Q: What does ωB97M-V//ωB97X-D3(BJ) give for the gas-phase dissociative ionization e⁻ + c-C4F7 → C4F6⁺ (SMILES FC1(F)[C]C(F)(F)C1(F)F) (rearranged) + F + 2 e⁻ (parent molecule: heptafluorocyclobutyl radical) (remark: not checked against measurements)?
A: The 0 K thermochemical threshold energy is 12.17 eV.

Task: estimate the PBE0-D3(BJ)//ωB97X-D3(BJ) result for the gas-phase ion-pair formation e⁻ + AlMe(hfac) → Al(hfac)⁻ + CH3⁺ + e⁻ (hfac: hexafluoroacetylacetonato) (remark: not checked against measurements).
Answer: 0 K thermochemical threshold energy 10.73 eV

Task: estimate the r²SCAN-D4//ωB97X-D3(BJ) result for the electron-induced loss of a singly charged chlorine cation from gas-phase HfCl3(O2CH) leaving neutral HfCl2(O2CH) and 2 free electrons (remark: not checked against measurements).
Answer: 0 K thermochemical threshold energy 18.23 eV

Task: estimate the ωB97M-V//ωB97X-D3(BJ) result for the gas-phase dissociative ionization e⁻ + ZnEt(OtBu) → Zn(OtBu) + C2H5⁺ + 2 e⁻ (remark: not checked against measurements).
Answer: 0 K thermochemical threshold energy 10.98 eV

Q: What does B2GP-PLYP-D3(BJ)//ωB97X-D3(BJ) give for the gas-phase dissociative ionization e⁻ + InMe(Me-amd) → In(Me-amd) + CH3⁺ + 2 e⁻ (Me-amd: N,N'-dimethylacetamidinato) (remark: not checked against measurements)?
A: The 0 K thermochemical threshold energy is 10.57 eV.

Q: What does r²SCAN-D4//ωB97X-D3(BJ) give for the gas-phase ion-pair formation e⁻ + SnMeBr3 → SnBr3⁻ + CH3⁺ + e⁻ (remark: not checked against measurements)?
A: The 0 K thermochemical threshold energy is 8.72 eV.

Q: What does PBE0-D3(BJ)//ωB97X-D3(BJ) give for the dissociation of an isolated TeH(NCO) molecule into Te(NCO) and H⁻ upon capture of a free electron (remark: not checked against measurements)?
A: The 0 K thermochemical threshold energy is 1.92 eV.

Q: What does ωB97M-V//ωB97X-D3(BJ) give for the gas-phase dissociative electron attachment e⁻ + GeMe3(CF3) → GeMe3 + CF3⁻ (remark: not checked against measurements)?
A: The 0 K thermochemical threshold energy is 1.77 eV.

Task: estimate the r²SCAN-D4//ωB97X-D3(BJ) result for the gas-phase dissociative electron attachment e⁻ + Si(OMe)4 → Si(OMe)3⁻ + OCH3 (remark: not checked against measurements).
Answer: 0 K thermochemical threshold energy 3.73 eV

Q: What does B2GP-PLYP-D3(BJ)//ωB97X-D3(BJ) give for the gas-phase ion-pair formation e⁻ + Si(OtBu)2 → Si(OtBu)⁺ + OtBu⁻ + e⁻ (remark: not checked against measurements)?
A: The 0 K thermochemical threshold energy is 8.78 eV.

Q: What does ωB97M-V//ωB97X-D3(BJ) give for the gas-phase ion-pair formation e⁻ + ZrCl3(OtBu) → ZrCl3⁻ + OtBu⁺ (rearranged) + e⁻ (remark: not checked against measurements; a ground state's spin is unsure)?
A: The 0 K thermochemical threshold energy is 9.54 eV.

Task: estimate the CCSD(T)//ωB97X-D3(BJ) result for the electron-induced loss of a singly charged bromine cation from gas-phase MnBr(CO)2 leaving neutral Mn(CO)2 and 2 free electrons (remark: not checked against measurements; spin-contaminated).
Answer: 0 K thermochemical threshold energy 15.38 eV

Q: What does B2GP-PLYP-D3(BJ)//ωB97X-D3(BJ) give for the reaction Mo(CO)4(PF3)(g) + e⁻ → Mo(CO)3(PF3)⁻(g) + CO⁺(g) + e⁻ (remark: not checked against measurements)?
A: The 0 K thermochemical threshold energy is 13.87 eV.

Q: What does CCSD(T)//ωB97X-D3(BJ) give for the gas-phase ion-pair formation e⁻ + Hf(OEt) → Hf⁺ + OEt⁻ + e⁻ (remark: not checked against measurements; an atom's spin-orbit lowering may be too small)?
A: The 0 K thermochemical threshold energy is 10.11 eV.

Q: What does r²SCAN-D4//ωB97X-D3(BJ) give for the dissociation of an isolated MoOClBr molecule into MoOBr and Cl⁻ upon capture of a free electron (remark: not checked against measurements)?
A: The 0 K thermochemical threshold energy is 0.89 eV.

Task: estimate the PBE0-D3(BJ)//ωB97X-D3(BJ) result for electron attachment to an isolated B(SiH3)Cl2 molecule with dissociation into neutral BCl2 and the SiH3⁻ anion (remark: not checked against measurements).
Answer: 0 K thermochemical threshold energy 2.22 eV

Task: estimate the B2GP-PLYP-D3(BJ)//ωB97X-D3(BJ) result for the gas-phase dissociative electron attachment e⁻ + Mo(CO)5(PF3) → Mo(CO)4(PF3)⁻ + CO (remark: not checked against measurements).
Answer: 0 K thermochemical threshold energy -0.36 eV

Task: estimate the B2GP-PLYP-D3(BJ)//ωB97X-D3(BJ) result for the gas-phase dissociative electron attachment e⁻ + SO2H2 → HSO2 + H⁻ (remark: not checked against measurements).
Answer: 0 K thermochemical threshold energy 2.37 eV

Q: What does ωB97M-V//ωB97X-D3(BJ) give for the gas-phase dissociative ionization e⁻ + GaMe3(NCMe) → GaMe2(NCMe) + CH3⁺ + 2 e⁻ (NCMe: acetonitrile) (remark: not checked against measurements)?
A: The 0 K thermochemical threshold energy is 13.06 eV.

Q: What does PBE0-D3(BJ)//ωB97X-D3(BJ) give for the gas-phase DI channel e⁻ + ReBr5 → 2e⁻ + ReBr4⁺ + Br (remark: not checked against measurements)?
A: The 0 K thermochemical threshold energy is 9.88 eV.

Task: estimate the CCSD(T)//ωB97X-D3(BJ) result for the electron-induced loss of a singly charged fluorine cation from gas-phase SiF2ClBr leaving neutral SiFClBr and 2 free electrons (remark: not checked against measurements).
Answer: 0 K thermochemical threshold energy 24.08 eV

Task: estimate the r²SCAN-D4//ωB97X-D3(BJ) result for the gas-phase dissociative electron attachment e⁻ + Hf(SH)2 → Hf(SH)⁻ (rearranged) + SH (remark: not checked against measurements).
Answer: 0 K thermochemical threshold energy 1.25 eV

Task: estimate the r²SCAN-D4//ωB97X-D3(BJ) result for the gas-phase dissociative ionization e⁻ + SiF → Si + F⁺ + 2 e⁻ (remark: not checked against measurements).
Answer: 0 K thermochemical threshold energy 23.56 eV

Q: What does ωB97M-V//ωB97X-D3(BJ) give for the gas-phase dissociative electron attachment e⁻ + HfCp(NH2) → HfCp + NH2⁻ (remark: not checked against measurements; spin-contaminated)?
A: The 0 K thermochemical threshold energy is 3.85 eV.